Simulation summary

FeAl2B2 [P4/mbm, #127], Ge replacing Al, sublattice concentration 1/16 by DFT-HSE06 (remark: doubtful: the cell isn't fully relaxed) → average DOS within approximately ±0.4 eV of the Fermi level 0.183 states/eV per atom, spin polarization near E_F -17.88 %, net spin magnetisation per cell 9.309 μB, max. atomic spin moment m_s 1.637 μB
Cd3PbS4 [Pm-3m, #221] by DFT-r2SCAN → average DOS within approximately ±0.4 eV of the Fermi level 0.104 states/eV per atom
AgTeF6 [Fm-3m, #225], neutral F self-interstitial, cell size N_atoms = 32 by DFT-PBEsol → average DOS within approximately ±0.4 eV of the Fermi level 0.376 states/eV per atom
MnFe5Co2 [I4/mmm] by BEEF-vdW → average DOS within approximately ±0.4 eV of the Fermi level 0.872 states/eV per atom, spin polarization near E_F 9.69 %, max. atomic spin moment m_s 2.544 μB